DFT results

Calculations on the F-Li pair (F_O–Li_Zn) in indium gallium zinc oxide [P2/m, monoclinic] (ordered cations, at the O site with nearest neighbours 3 In + 1 Zn (d_avg = 2.12 Å), spin moment 2 μB in the +2 charge state and 1 μB in the +1 charge state) with HISS (remark: such barriers missed their lab check, and real ones can be far lower) yield a classical capture barrier from the configuration-coordinate curves (hole capture at charge +1) of 0.15 eV.
With HSE06, we obtain for the Ca-H pair (Ca_Al–H_i) in alpha-aluminum(III) oxide (charge +1, spin 1/2, about C1 symmetry, nucleus: O with 3 Al at 1.85 to 1.94 Å, 1 Ca at 2.08 Å and 1 O at 2.10 Å, 2.1 Å from the atom with the most spin) a principal ¹⁷O hyperfine value (smallest in size) of -17.0 MHz, a principal ¹⁷O hyperfine value (middle in size) of -17.5 MHz, a principal ¹⁷O hyperfine value (largest in size) of -208 MHz and a core-polarization part of the isotropic ¹⁷O hyperfine coupling of 52.7 MHz.
Calculations on substitutional Bi on the C site in silicon carbodiimide nitride [Aea2, orthorhombic] with HSE06 (remark: spin-orbit coupling matters here, and is left out; the host's gap may be too narrow; this method missed its lab check) yield a transition level above valence band (0/-1) of 2.24 eV and a transition level below conduction band (0/-1) of 3.54 eV.
With RPBE ΔSCF on r2SCAN+rVV10 geometries, we obtain for a Si atom (in C8H22N2Si; bonded to H and 2 N, and to 2 Ru of the surface) of reacted SiH2(NHtBu)2 (turned into C8H23N2Si (with H from the slab, on Ru)) on Ru(0001)-(1×1)-H with H in all fcc hollows (adsorbed at an areal density of 0.63/nm²) (remark: not checked against measurements; other products may be lower) a core-level Si 2p3/2 binding-energy shift (relative to Si bonded to 2 H and 2 N in gaseous SiH2(NHtBu)2, after adding the adsorbate-free surface's work function) of -0.12 eV.